DFT results

TiHfS₂Se₂ in P2/m, monoclinic by rev-vdW-DF2 → volume 21.8 Å³ per atom
Zn₂TlCsSb₂ in P3̄m1, trigonal by DFT (PBEsol) → formation energy -0.17 eV per atom
Ga₄Rh₃ in R3̄m, rhombohedral, neutral point defect Va_{Ga} (11-fold site), supercell size: 28 atoms by hybrid DFT (HSE06) → density of states within about 0.4 eV of the Fermi level 0.355 states/eV per atom
ZrHf₃Mg₃(0001) slab in P6₃/m, hexagonal, 4.9 Å thick film by N12 (remark: doubtful: it includes the strain energy of another functional's geometry) → surface energy 1.39 J/m²
Ca2Pt2GaSn3 in Cm, (010) surface, 4.4 Å film by DFT (PBEsol) → surface energy 0.99 J/m²
Au₆Si in R3̄, rhombohedral by DFT (PBEsol) → density of states within about 0.4 eV of the Fermi level 0.291 states/eV per atom
MoNb₅(010) slab in Cmmm, orthorhombic, 6.8 Å thick film by SG4 → density of states within about 0.2 eV of the Fermi level 1.160 states/eV per atom
In₆NP₃As₂ in Pm, monoclinic, neutral point defect Va_{In} (site 5 of 6), supercell size: 24 atoms by DFT (LDA) (remark: doubtful) → net spin moment of the cell 0.331 μB, largest spin moment on one atom 0.093 μB